DFT (PBEsol) run on SrCa3Pt (Pm-3m, cubic) finished: electronic density of states near the Fermi level (within about 0.2 eV) = 0.647 states/eV per atom, Voigt–Reuss–Hill shear modulus = 16.51 GPa, Young's modulus (Voigt–Reuss–Hill average) = 41.87 GPa, elastic stiffness coefficient c11 = 61.22 GPa, elastic stiffness coefficient c12 = 14.50 GPa, elastic stiffness coefficient c44 = 13.05 GPa